First-principles data

gas-phase reaction MoCl5(OMe) → MoCl5 + OMe by a collision-limit estimate on ωB97M-V//PBE0-D3(BJ) (remark: not checked against measurements; unsure, as CCSD(T) disagrees) => upper bound on log10(k∞/s⁻¹) at 200 °C 1.5, upper bound on log10(k∞/s⁻¹) at 300 °C 4.5, upper bound on log10(k∞/s⁻¹) at 400 °C 6.6